Computed values

monoclinic CdCuV<sub>2</sub>O<sub>7</sub> in C2, No. 5 was studied in SevenNet-l3i5 (machine-learned potential) (remark: without LO-TO splitting), where its top optical phonon equals 827 cm⁻¹.
Within PBEsol, cubic perovskite BiAlO<sub>3</sub> in Pm-3m, No. 221 (at a pressure of 8 GPa) (remark: without LO-TO splitting) is found to have a top optical phonon of 756 cm⁻¹.
Within PBEsol, InGaSb2 in P3m1 (-1% uniaxial strain along [11-20]) (remark: without LO-TO splitting) is found to have a top optical phonon of 206 cm⁻¹.
hexagonal KZnSb in P6<sub>3</sub>mc, No. 186 (lattice fixed to that of KSnSb) was studied in PBEsol (remark: without LO-TO splitting), where its top optical phonon equals 225 cm⁻¹.